Computed values

Task: estimate the r2SCAN molecular dynamics result for the recoil ejection of Cu from the surface of (111) surface of copper, initially bare, with 9.1 chlorine atoms added per square nanometer (kick along the outward normal to the Cu atom, which has 9 Cu-Cu and 3 Cu-Cl bonds to the surface and lies 1.60 Å below the highest atom, 0.66 nm² cell at 0 K, one trajectory after a recoil of 7.485 eV).
Answer: magnetic moment within the Cu's atomic spheres (at 87.12 fs) 0.00 μB, magnetic moment within the Cu's atomic spheres (at 105.53 fs) 0.00 μB, magnetic moment within the Cu's atomic spheres (at 123.95 fs) 0.00 μB, magnetic moment within the Cu's atomic spheres (at 150.29 fs) 0.16 μB and magnetic moment within the Cu's atomic spheres (at 181.55 fs) 0.23 μB